Calculated properties

Q: What does LC-ωPBE-D3(BJ)/SMD//B3LYP-D4 give for the aqueous cleavage of the Si-O bond of Si(OH)3-OAs(OH)2 (a cluster model of arsenic-doped oxide) by H3PO4 with H3O⁺ (3 further explicit waters, etchant at 1 mol/L, its parts already together, associative path) (remark: this method missed its lab check; a structure keeps a stray imaginary mode)?
A: The ΔGRC relative to isolated reactants (T = 25 °C) is 9.4 kJ/mol.

Task: estimate the ωB97M-V/C-PCM//B3LYP-D4 result for the aqueous oxidation of the Si-Si bond of Si(SiH3)F2-SiH3 (a cluster model of silicon) by HO2⁻ (4 further explicit waters, etchant at 1 mol/L, multistep oxidation) (remark: this method missed its lab check).
Answer: ΔGRC relative to isolated reactants (T = 25 °C) 15.2 kJ/mol, ΔG(separated reactants → intermediate adduct) at 25 °C -54.3 kJ/mol, free energy of the second transition state (Si–O bond forming, Si–Si and O–O bonds breaking, hydrogen transfer) with respect to the isolated reactants at 25 °C -19.1 kJ/mol and Gibbs free energy of the product complex relative to the separated reactants at 25 °C -606.5 kJ/mol

Q: What does PBE0-D3(BJ)/SMD//B3LYP-D4 give for the aqueous oxidation of the Si-H bond of Si(SiH3)2(OH)-H (a cluster model of silicon) by peracetic acid with HF (microsolvated by 3 additional waters, 1 M etchant with its components preassociated, oxidation via a stepwise route) (remark: this method missed its lab check)?
A: The ΔGRC relative to isolated reactants (T = 25 °C) is 9.1 kJ/mol, the G_rel of the 1st intermediate (adduct, T = 25 °C, referenced to separated reactants) is 54.2 kJ/mol, the ΔG(separated reactants → TS2) at 25 °C with 4 H transfers in TS2 is 57.2 kJ/mol, the ΔG(separated reactants → adduct Int2) at 25 °C is 38.7 kJ/mol, the Gibbs energy of the third transition state relative to the separated reactants (H-O forms, Si-H breaks, O-O breaks and 3 H transfers, 25 °C) is 88.5 kJ/mol and the Gibbs free energy of the product complex relative to the separated reactants at 25 °C is -424.5 kJ/mol.

Q: What does DLPNO-CCSD(T)/CBS//B3LYP-D4 plus ωB97M-V/SMD solvation give for the aqueous oxidation of the Si-P bond of SiH2(OH)-PH2 (a cluster model of phosphorus-doped silicon) by ClO⁻ (stepwise oxidative pathway, 1 M etchant, 3 added explicit waters) (remark: this method missed its lab check)?
A: The ΔGRC relative to isolated reactants (T = 25 °C) is 15.3 kJ/mol, the ΔG_TS1 relative to the sum of the isolated reactants (Si–O bond making, T = 25 °C) is 36.8 kJ/mol, the ΔG(separated reactants → intermediate adduct) at 25 °C is 26.3 kJ/mol, the ΔG(TS2) relative to separated reactants at 25 °C, P–O forms, Si–P breaks and O–Cl breaks is 43.1 kJ/mol and the Gibbs free energy of the product complex relative to the separated reactants at 25 °C is -382.2 kJ/mol.